{"compound": "Cu₂S₂SiTe₂Zn", "space_group": "C2", "method": "r2SCAN", "ρ_calc [g/cm^3]": 5.13, "formation energy with respect to competing phases [meV atom⁻¹]": 54, "E_coh [eV per atom]": 3.45}
{"compound": "(111) Be₂GeLa₂O₇ surface", "space_group": "P4̄2₁m", "method": "r2SCAN", "E_surf [J m-2]": 1.2}
{"compound": "SrCu2O2", "space_group": "I41/amd", "method": "a learned potential, on slabs that it relaxed and DFT didn't", "Wulff-averaged surface energy from slabs optimized by a machine learning interatomic potential without DFT relaxation [J m-2]": 0.95, "area fraction of the dominant facet family in the Wulff shape (MLIP-relaxed slabs, no DFT relaxation) [%]": 57, "equilibrium morphology flatness from MLFF-optimised slabs without DFT re-optimisation": 1, "elongation of the Wulff construction from slabs optimized with a machine learning interatomic potential but not with DFT": 1.07, "equilibrium morphology sphericity (slabs optimised by ML potential, not by DFT)": 0.893}
{"compound": "Th5Si4", "space_group": "P41212", "system": "(201) surface", "method": "r2SCAN", "E_surf [J m-2]": 1.4}
{"compound": "(112̄0) In₂Rh₃Y surface", "space_group": "P3̄m1", "method": "r2SCAN", "E_surf [J m-2]": 1.3}
{"compound": "CdCs₂S₂", "space_group": "Ibam", "method": "r2SCAN+rVV10", "average volume per atom [Å³ per atom]": 34}
{"compound": "CLa", "space_group": "I4/mmm", "method": "r2SCAN", "largest atom-resolved magnetic moment [μB]": 0.66, "magnetisation μ0M [T]": 0.27, "magnitude of the spin polarisation of the Fermi-level density of states [%]": 63, "energetic preference for ferromagnetism over the lowest-lying alternative ordering [meV per magnetic atom]": 5.5}
{"compound": "La₇Nb₂₄O₇₂Ti", "space_group": "P1", "method": "r2SCAN", "ΔEf [eV per atom]": -3.1}
{"compound": "Ba₄Cu", "space_group": "Cmce", "method": "r2SCAN", "incompressibility [GPa]": 10}
{"compound": "Pb16RhTi15O48", "space_group": "I4mm", "method": "r2SCAN", "remark": "the magnetic order is undecided", "magnetic moment per atom [Bohr magnetons per atom]": 0.0}
{"compound": "La3Re2O9", "space_group": "P-1", "method": "r2SCAN", "ΔEf [eV per atom]": -2.9}
{"compound": "tetragonal Bi₄O₁₂Ti₃", "method": "r2SCAN+rVV10", "ρ_calc [g/cm^3]": 8.27, "formation energy with respect to competing phases [meV atom⁻¹]": 53, "E_coh [eV per atom]": 5.42, "expt.": "density 7.96 g/cm³ (tetragonal)"}
{"compound": "beta-Mg3As2", "space_group": "P-3m1", "method": "r2SCAN+rVV10", "ρ_calc [g/cm^3]": 3.52, "formation energy with respect to competing phases [meV atom⁻¹]": 20, "E_coh [eV per atom]": 3.07, "expt.": "Mg3As2 (phase not stated): density 3.148 g/cm³ (298 K, cubic)"}
{"compound": "alpha-GeS", "system": "Ge-site In", "method": "the study of a defect (r2SCAN+rVV10, against HSE06's band edges)", "defect formation energy at mid-gap under the most favorable growth conditions [eV]": 0.70}
{"compound": "(010) La₂Ru surface", "space_group": "Pnma", "method": "RPBE", "RPBE adsorption energy of CO [eV]": -1.498}
{"compound": "NbO₁₂Y₅Zr", "space_group": "P1", "method": "r2SCAN", "magnetic moment per atom [Bohr magnetons per atom]": 0.0}
{"compound": "Sc5Pb3", "space_group": "P63/mcm", "system": "(10-12) surface", "method": "r2SCAN", "vacuum work function [eV]": 3.9}
{"compound": "BCaO₄Y", "space_group": "Pnma", "method": "an estimate of Ce³⁺'s light (r2SCAN+U ΔSCF and a learned potential's force constants)", "estimated Ce³⁺ Stokes shift [eV]": 0.45, "est. emission FWHM per band (Ce³⁺ doublet, 300 K) [meV]": 288}
{"compound": "(202̄1) WC-type NNb surface", "space_group": "P6̄m2", "method": "r2SCAN", "E_surf [J m-2]": 3.0}
{"compound": "LiMgPdGa", "space_group": "F-43m", "system": "(110) surface, slab: large", "method": "RPBE", "RPBE adsorption energy of OH [eV]": -1.51}
{"compound": "FNbO₄Zr", "space_group": "P222₁", "method": "HSE06", "calculated minimum direct energy gap [eV]": 4.72}
{"compound": "(001) Gd₄S₁₂Si₃ surface", "space_group": "P2₁/c", "method": "r2SCAN", "adsorption energy of intact H₂ (r²SCAN) [eV]": -0.18}
{"compound": "ordered ZnSe₀.₈₇₅S₀.₁₂₅", "space_group": "F4̄3m", "system": "Se-site As", "method": "r2SCAN, against HSE06's band edges", "deepest defect level measured from the nearest band edge [eV]": 0.76, "dopant acceptor level above the VBM [eV]": 0.76}
{"compound": "AuGeY₂", "space_group": "Amm2", "method": "PBEsol", "incompressibility [GPa]": 89}
{"compound": "Ca7Ir16VO48", "space_group": "P1", "method": "r2SCAN", "incompressibility [GPa]": 111}
{"compound": "AlCuPt₂", "space_group": "P4/mmm", "system": "neutral vacant Cu site, Cu-rich", "method": "r2SCAN", "E_form [eV]": 1.2}
{"compound": "ZnMnO3", "space_group": "R-3", "method": "r2SCAN+U (on a learned potential's structures, which DFT didn't relax again where its forces were small, with any size correction from that potential's own relaxations)", "3D O vacancy migration barrier [eV]": 2.08}
{"compound": "Au₂O₈Sr₅", "space_group": "I4/mmm", "method": "r2SCAN+rVV10", "ρ_calc [g/cm^3]": 7.17, "formation energy with respect to competing phases [meV atom⁻¹]": -37, "E_coh [eV per atom]": 4.94}
{"compound": "Ra3Bi2O8", "space_group": "R-3m", "system": "(10-11) surface", "method": "r2SCAN", "E_surf [J m-2]": 0.6}
{"compound": "Heusler InPd₂Ti", "method": "r2SCAN", "incompressibility [GPa]": 158}
{"compound": "Zr3Mo8SiO32", "space_group": "C2", "system": "(201) surface", "method": "r2SCAN", "E_surf [J m-2]": 0.6}
{"compound": "NpO₃Rb", "space_group": "Pm3̄m", "method": "r2SCAN+rVV10", "calculated minimum direct energy gap [eV]": 0.90}